| Crystal | System | Functional | Remark | Result |
|---|---|---|---|---|
| melt-quenched amorphous InGaZnO4 (quench rate 3 K/ps) | interstitial H (charge 0; as H on metal; nearest metals Zn at 1.7 Å, Ga at 2.1 Å, Zn at 2.8 Å, Ga at 3.2 Å and In at 3.4 Å) | r2SCAN | not checked against measurements; a learned potential made the glass; this form is never the stable one in HSE06 | root-mean-square width of the entire electron spin resonance spectrum arising from indium, gallium and hydrogen hyperfine interactions 16.4 mT; second-moment width √M2 of the full In, Ga and H ESR hyperfine envelope omitting the nucleus with the largest share of M2 4.4 mT; spin-density participation ratio normalised to a cell of about 170 atoms 0.039 |
| amorphous Ga2O3 (a-Ga2O3) | O vacancy (charge +1; the missing O was bonded to 3 Ga; nearest metals Ga at 1.7 Å, Ga at 1.9 Å, Ga at 2.0 Å, Ga at 3.1 Å and Ga at 3.4 Å) | LAK on r2SCAN geometries | not checked against measurements; a learned potential made the glass; this form is never the stable one in HSE06 | root-mean-square width of the entire electron spin resonance spectrum arising from indium, gallium and hydrogen hyperfine interactions 82.2 mT; second-moment width √M2 of the full In, Ga and H ESR hyperfine envelope omitting the nucleus with the largest share of M2 12.0 mT; spin-density participation ratio normalised to a cell of about 180 atoms 0.039 |
| amorphous phase of In-Ga-Zn-O with 1:3:2 cation stoichiometry | O vacancy (charge +1; the missing O was bonded to 1 In and 2 Ga; nearest metals Ga at 1.8 Å, Ga at 1.8 Å, In at 2.5 Å, Ga at 3.0 Å and Zn at 3.2 Å) | r2SCAN | not checked against measurements; a learned potential made the glass; this form is never the stable one in HSE06 | root-mean-square width of the entire electron spin resonance spectrum arising from indium, gallium and hydrogen hyperfine interactions 46.8 mT; second-moment width √M2 of the full In, Ga and H ESR hyperfine envelope omitting the nucleus with the largest share of M2 26.7 mT; spin-density participation ratio normalised to a cell of about 170 atoms 0.049 |
| amorphous indium-gallium oxide (1:5 In:Ga) | O vacancy (charge +1; the missing O was bonded to 3 Ga; nearest metals Ga at 1.8 Å, Ga at 1.8 Å, Ga at 2.0 Å, Ga at 3.3 Å and Ga at 3.5 Å) | HSE06 on r2SCAN geometries | not checked against measurements; a learned potential made the glass; this form is never the stable one in HSE06 | root-mean-square width of the entire electron spin resonance spectrum arising from indium, gallium and hydrogen hyperfine interactions 89.3 mT; second-moment width √M2 of the full In, Ga and H ESR hyperfine envelope omitting the nucleus with the largest share of M2 10.6 mT; spin-density participation ratio normalised to a cell of about 180 atoms 0.030 |
| amorphous phase of In-Ga-Zn-O with 3:1:1 cation stoichiometry | interstitial H (charge 0; as H on metal; nearest metals In at 1.9 Å, Ga at 2.0 Å, Zn at 2.4 Å, In at 3.5 Å and Zn at 3.6 Å) | HSE06 on r2SCAN geometries | not checked against measurements; a learned potential made the glass; the structure isn't a minimum in HSE06; this form is never the stable one in HSE06 | root-mean-square width of the entire electron spin resonance spectrum arising from indium, gallium and hydrogen hyperfine interactions 37.3 mT; second-moment width √M2 of the full In, Ga and H ESR hyperfine envelope omitting the nucleus with the largest share of M2 13.8 mT; spin-density participation ratio normalised to a cell of about 170 atoms 0.023 |
| amorphous In-Ga-Zn oxide (In:Ga:Zn = 4:1:1) | O vacancy holding one H (charge 0; as H on metal; the missing O was bonded to 2 In, 1 Ga and 1 Zn; nearest metals Zn at 1.9 Å, In at 1.9 Å, Zn at 2.7 Å, In at 2.7 Å and In at 3.5 Å) | HSE06 on r2SCAN geometries | not checked against measurements; a learned potential made the glass; it may ionize in a larger cell; this form is never the stable one in HSE06 | root-mean-square width of the entire electron spin resonance spectrum arising from indium, gallium and hydrogen hyperfine interactions 177.9 mT; second-moment width √M2 of the full In, Ga and H ESR hyperfine envelope omitting the nucleus with the largest share of M2 11.5 mT; spin-density participation ratio normalised to a cell of about 170 atoms 0.049 |
| amorphous indium-zinc oxide (2:1 In:Zn) | O vacancy (charge +1; the missing O was bonded to 3 In and 1 Zn; nearest metals In at 1.8 Å, In at 2.2 Å, Zn at 2.2 Å, In at 2.8 Å and In at 3.6 Å) | r2SCAN | not checked against measurements; a learned potential made the glass; it may ionize in a larger cell; this form is never the stable one in HSE06 | root-mean-square width of the entire electron spin resonance spectrum arising from indium, gallium and hydrogen hyperfine interactions 374.2 mT; second-moment width √M2 of the full In, Ga and H ESR hyperfine envelope omitting the nucleus with the largest share of M2 42.2 mT; spin-density participation ratio normalised to a cell of about 170 atoms 0.064 |
| amorphous phase of In-Ga-Zn-O with 1:2:1 cation stoichiometry | O vacancy (charge +1; the missing O was bonded to 1 In and 2 Ga; nearest metals Ga at 1.8 Å, Ga at 2.3 Å, In at 3.3 Å, In at 3.3 Å and Ga at 3.5 Å) | r2SCAN | not checked against measurements; a learned potential made the glass; this form is never the stable one in HSE06 | root-mean-square width of the entire electron spin resonance spectrum arising from indium, gallium and hydrogen hyperfine interactions 142.6 mT; second-moment width √M2 of the full In, Ga and H ESR hyperfine envelope omitting the nucleus with the largest share of M2 7.3 mT; spin-density participation ratio normalised to a cell of about 170 atoms 0.020 |
| amorphous gallium-zinc oxide (2:1 Ga:Zn) | O vacancy (charge +1; the missing O was bonded to 2 Ga and 1 Zn; nearest metals Ga at 1.9 Å, Zn at 2.3 Å, Ga at 2.4 Å, Ga at 2.9 Å and Ga at 3.3 Å) | HSE06 on r2SCAN geometries | not checked against measurements; a learned potential made the glass; this form is never the stable one in HSE06 | root-mean-square width of the entire electron spin resonance spectrum arising from indium, gallium and hydrogen hyperfine interactions 105.5 mT; second-moment width √M2 of the full In, Ga and H ESR hyperfine envelope omitting the nucleus with the largest share of M2 2.3 mT; spin-density participation ratio normalised to a cell of about 170 atoms 0.024 |
| amorphous phase of In-Ga-Zn-O with 1:3:6 cation stoichiometry | O vacancy (charge +1; the missing O was bonded to 1 In and 2 Zn; nearest metals In at 2.0 Å, Zn at 2.5 Å, Zn at 2.9 Å, Zn at 2.9 Å and Zn at 3.0 Å) | r2SCAN | not checked against measurements; a learned potential made the glass; it may ionize in a larger cell; this form is never the stable one in HSE06 | root-mean-square width of the entire electron spin resonance spectrum arising from indium, gallium and hydrogen hyperfine interactions 587.7 mT; second-moment width √M2 of the full In, Ga and H ESR hyperfine envelope omitting the nucleus with the largest share of M2 28.2 mT; spin-density participation ratio normalised to a cell of about 150 atoms 0.036 |
| amorphous In-Ga-Zn oxide (In:Ga:Zn = 1:1:2) | interstitial H (charge 0; as H on metal; nearest metals Zn at 1.7 Å, In at 1.8 Å, Zn at 2.7 Å, Ga at 3.3 Å and In at 3.4 Å) | LAK on r2SCAN geometries | not checked against measurements; a learned potential made the glass; the structure isn't a minimum in HSE06; this form is never the stable one in HSE06 | root-mean-square width of the entire electron spin resonance spectrum arising from indium, gallium and hydrogen hyperfine interactions 21.5 mT; second-moment width √M2 of the full In, Ga and H ESR hyperfine envelope omitting the nucleus with the largest share of M2 16.0 mT; spin-density participation ratio normalised to a cell of about 160 atoms 0.071 |
| amorphous phase of In-Ga-Zn-O with 2:3:1 cation stoichiometry | O vacancy (charge +1; the missing O was bonded to 1 In and 2 Ga; nearest metals Ga at 1.8 Å, In at 1.9 Å, Ga at 2.8 Å, Ga at 3.2 Å and Ga at 3.6 Å) | HSE06 on r2SCAN geometries | not checked against measurements; a learned potential made the glass; this form is never the stable one in HSE06 | root-mean-square width of the entire electron spin resonance spectrum arising from indium, gallium and hydrogen hyperfine interactions 217.7 mT; second-moment width √M2 of the full In, Ga and H ESR hyperfine envelope omitting the nucleus with the largest share of M2 43.0 mT; spin-density participation ratio normalised to a cell of about 170 atoms 0.042 |
| amorphous Ga-Zn oxide (Ga:Zn = 1:1) | O vacancy (charge +1; the missing O was bonded to 2 Ga and 1 Zn; nearest metals Ga at 1.7 Å, Ga at 2.9 Å, Zn at 3.0 Å, Ga at 3.0 Å and Ga at 3.7 Å) | LAK on r2SCAN geometries | not checked against measurements; a learned potential made the glass; this form is never the stable one in HSE06 | root-mean-square width of the entire electron spin resonance spectrum arising from indium, gallium and hydrogen hyperfine interactions 142.5 mT; second-moment width √M2 of the full In, Ga and H ESR hyperfine envelope omitting the nucleus with the largest share of M2 3.5 mT; spin-density participation ratio normalised to a cell of about 160 atoms 0.020 |
| amorphous phase of In-Ga-Zn-O with 3:1:2 cation stoichiometry | O vacancy (charge +1; the missing O was bonded to 4 In; nearest metals In at 1.9 Å, In at 2.2 Å, In at 2.3 Å, In at 2.4 Å and Ga at 3.4 Å) | r2SCAN | not checked against measurements; a learned potential made the glass; it may ionize in a larger cell | root-mean-square width of the entire electron spin resonance spectrum arising from indium, gallium and hydrogen hyperfine interactions 273.9 mT; second-moment width √M2 of the full In, Ga and H ESR hyperfine envelope omitting the nucleus with the largest share of M2 38.4 mT; spin-density participation ratio normalised to a cell of about 170 atoms 0.054 |
| amorphous Ga-Zn oxide (Ga:Zn = 5:1) | interstitial H (charge 0; with a neutral H atom or a hole on O) | HSE06 on r2SCAN geometries | not checked against measurements; a learned potential made the glass; such forms are almost never the stable ones | standard deviation of the full EPR spectrum due to In, Ga and H hyperfine coupling, averaged over 5 sites 21.2 mT; rms width of the whole ESR spectrum from In, Ga and H hyperfine splittings (smallest of 5 sites) 20.3 mT; square root of the second central moment of the full In, Ga and H EPR hyperfine pattern, maximum over 5 sites 21.9 mT; 1σ spread over 5 sites in the rms width of the full EPR spectrum due to In, Ga and H hyperfine splittings 0.6 mT |
| amorphous indium-gallium oxide (1:1 In:Ga) | O vacancy (charge +1; the missing O was bonded to 3 Ga; nearest metals Ga at 2.0 Å, Ga at 2.0 Å, Ga at 2.4 Å, In at 3.4 Å and Ga at 3.7 Å) | r2SCAN | not checked against measurements; a learned potential made the glass; it may ionize in a larger cell; this form is never the stable one in HSE06 | root-mean-square width of the entire electron spin resonance spectrum arising from indium, gallium and hydrogen hyperfine interactions 142.4 mT; second-moment width √M2 of the full In, Ga and H ESR hyperfine envelope omitting the nucleus with the largest share of M2 38.6 mT; spin-density participation ratio normalised to a cell of about 180 atoms 0.022 |